Calculated properties

## diamond cubic Si (Fd-3m), Au on Si's site next to B on Si's site, charge 0, spin 1, about C1 symmetry, nucleus: Si with 4 Si at 2.35 to 2.39 Å, 3.6 Å from the atom with the most spin, mean of 2 alike
PBEsol on HSE06 geometries results
remark: the ground state is unsure; the isotropic part lacks core polarization
A_iso(²⁹Si): -19.4 MHz
anisotropic ²⁹Si hyperfine constant b (A∥ = a + 2b): -2.86 MHz

## 3C-SiC (F-43m, cubic), defect pair of the H interstitial and the Si vacancy, 3C polytype, charge -1, spin 1, about C3v symmetry, nucleus: Si with 4 C at 1.83 to 1.91 Å, 1.83 Å from the atom with the most spin, mean of 3 alike
r2SCAN on HSE06 geometries results
remark: the isotropic part lacks core polarization
A_iso(²⁹Si): 12.5 MHz
anisotropic ²⁹Si hyperfine constant b (A∥ = a + 2b): 0.08 MHz